Calculated properties

At the HSE06 + SOC level, conduction electrons in ordered Mg0.125Cd0.875Te (F-43m, cubic) shows a thermoelectric power (TEP) at 300 K with doping of 1e+18 per cubic centimetre of -218 μV/K and a thermoelectric power (TEP) at 300 K with doping of 1e+19 per cubic centimetre of -73 μV/K.